Computed values

## HfNiSi2 (P4/nmm), (100) face, film thickness 11.0 Å
HSE06 hybrid DFT results
remark: doubtful: it includes the strain energy of another functional's geometry
surface energy: 2.1 J/m²

## CoNi2Cu (R-3m), (11-20) face, film thickness 3.7 Å
HSE06 hybrid DFT results
remark: doubtful: it includes the strain energy of another functional's geometry
surface energy: 1.5 J/m²

## body-centered cubic tantalum, (001) face, film thickness 11.5 Å
r2SCAN+SOC results
surface energy: 2.7 J/m²
lab value: Ta (Im-3m): mean surface energy = 2.5 J/m² (solid-vapor, at the melting point)

## fluorite calcium fluoride, (311) face, film thickness 4.9 Å
r2SCAN meta-GGA results
surface energy: 1.2 J/m²
lab value: CaF2 (Fm-3m): surface energy = 0.45 J/m² (298 K)

## HfMnIr2 (Fm-3m), (110) face, film thickness 4.4 Å
HSE06 hybrid DFT results
remark: doubtful: it includes the strain energy of another functional's geometry
surface energy: 2.2 J/m²

## Ta7Ni6 (R-3m), (10-11) face, film thickness 8.3 Å
r2SCAN meta-GGA results
surface energy: 3.0 J/m²

## VP4 (vanadium tetraphosphide) (C2/m), (001) face, film thickness 14.6 Å
r2SCAN meta-GGA results
surface energy: 1.4 J/m²

## YCo4Sn2Ge4 (I-42m), (100) surface, 9.8 Å film
BEEF-vdW results
remark: doubtful: it includes the strain energy of another functional's geometry
surface energy: 1.3 J/m²

## LaZnGa3 (P21/m), (001) surface, 11.4 Å film
r2SCAN meta-GGA results
surface energy: 0.8 J/m²

## CsTiTe2 (C2/c), (001) face, film thickness 11.8 Å
r2SCAN meta-GGA results
surface energy: 0.5 J/m²

## CsTl2NbTe4 (I-42m), (100) face, film thickness 12.3 Å
SevenNet-l3i5 (machine-learned potential) results
surface energy: 0.1 J/m²

## Ba3Pd2Zn4 (C2/m), (110) face, film thickness 8.3 Å
DFT-LDA results
surface energy: 1.1 J/m²

## SmOF (samarium oxyfluoride) (Pnma), (001) face, film thickness 6.8 Å
MACE-MPA-0+D3(BJ) (machine-learned potential) results
surface energy: 1.1 J/m²

## Mo2C (R-3m), (11-20) surface, 10.4 Å film
BEEF-vdW results
remark: doubtful: it includes the strain energy of another functional's geometry
surface energy: 3.3 J/m²

## AlSiP3 (Pnma), (001) surface, 12.1 Å film
r2SCAN meta-GGA results
surface energy: 0.8 J/m²

## LaOBr (lanthanum oxybromide) (P4/nmm), (100) face, film thickness 12.3 Å
MS-PBEl results
remark: doubtful: it includes the strain energy of another functional's geometry
surface energy: 0.5 J/m²